Simulation summary

With r2SCAN+rVV10, we obtain for the reaction B-N + HBr → B-Br + H-N of one molecule with one B-N bond in amorphous sp²-bonded BN (at one 1.45 Å bond picked for a low transition state, with the attacked B bonded to 3 N, and the leaving N to 3 B at angles of 112° and 115° to the bond, in the product) (remark: the glass is a bond-switching model; the molecule splits at another bond first; the attacked bond doesn't fully break) a Bader charge of the attacked B of 2.11 e, a Bader charge of the leaving N of -1.96 e, a Bader charge of the molecule's Br of -0.60 e and a Bader charge of the transferred H of 0.44 e.